crystal, case, functional, remark, initial-state part of the Al 2p3/2 shift (relative to Al bonded to 3 C in gaseous AlEt3) [eV]
"hydroxylated α-Al2O3(0001), with 15.3 bridging OH per nm²", "Al atom (in C2H5Al; bonded to C, and to 3 O of the surface) of the adsorbed product of the step O-H* + O-AlEt2* → (O)2AlEt* + C2H6 (earlier: AlEt3 monomer binds at O-H and loses Et as C2H6), coverage 0.73 per nm²", r²SCAN ΔSCF on r²SCAN+rVV10 geometries, not checked against measurements; the product may have lower forms, -1.07